Calculated properties

hydroxylated (101) face of α-cristobalite SiO2 with 4.9 OH nm⁻² present as single silanols, loss peak (mostly the O-H stretch of hydrogen-bonded OH bonded to Si) in the infrared difference spectrum (after less before, reacting groups only, field normal to the surface, 20 cm-1 line width) of the step O-HfCl3* + NH3 → O-HfCl2(NH2)* + HCl (earlier: HfCl4 binds at O-H and loses Cl as HCl), 1.6 nm² cell / r²SCAN+rVV10 (remark: not checked against measurements; the product may have lower forms) / IR int. loss (normalized per cell, height-matched single line) 110 km/mol